A tantalum substitutional on silicon in 4H-carborundum (Si_k site, net magnetic moment 1 μB when the charge is 0 and 2 μB when it is -1) was studied in DD-r2SCAN (remark: such values missed their lab check), where its vertical photoionisation energy for electron release from charge state -1 equals 0.60 eV and its vertical emission energy for radiative hole capture at charge state -1 equals 2.90 eV.
the reaction 2 Co(acac)3(g) + 9 Al(N(CH3)2)3(g) → Co2Al9(s) + 6 CH3CHCH2(g) + 15 CH3NCH2(g) + 6 C2H4(g) + 12 HCN(g) + 12 CO(g) + 57/2 H2(g) (acac: acetylacetonate) was studied in r2SCAN+rVV10//rev-vdW-DF2 (remark: this method missed its lab check, putting depositions too far uphill), where its reaction energy (electronic) equals 76.96 eV, its reaction free energy at 200 °C with each gas at 1 bar equals 18.49 eV, its reaction free energy at 300 °C with each gas at 1 bar equals 8.32 eV and its reaction free energy at 400 °C with each gas at 1 bar equals -1.87 eV.